First-principles data

HSE06+D3(BJ) gives the oxygen vacancy (V_O) close to the interface of SnO(001) with amorphous Al2O3 (a-Al2O3 side, 6.1 Å from interface 2, site with 3 Al nearest neighbors) (remark: one site in one model; this method missed its lab check) an A_iso(27Al) of the atom with the highest spin population, q = +1 of 741.9 MHz.